{"formula": "thermal ALD of NiAl on its own Al-terminated (100) surface, Ni(iPr-amd)2 then Al(CH3)2Cl then H2", "case": "doses: 10 Pa for 2 s then 100 Pa for 10 s then 100 Pa for 10 s, with 5 s purges, iPr-amd: N,N'-diisopropylacetamidinate", "xc": "a mean-field microkinetic model on r2SCAN+rVV10//rev-vdW-DF2 (worse than guessing on published processes)", "remark": "this model missed its lab check; the model has no sink for the precursor's carbon, so any that stays limits growth; no growth of NiAl, with solid C favoured; that may be false, as this functional puts deposition too far uphill; not yet steady", "net growth per cycle (GPC) of Al at 200 °C [atoms/nm²]": 0.011, "net growth per cycle (GPC) of Ni at 200 °C [atoms/nm²]": 0.00}